Calculated properties

| compound | space group | case | theory | directional harmonic mean hole mass ⟨1/mh*⟩⁻¹ [m_e] |
|---|---|---|---|---|
| aluminum selenide AlSe | C2/m | 2D form, 2-layer stack | GLLB-SC | 1.315 |
| Hf2TiSnO8 | Immm | - | PBE | 1.872 |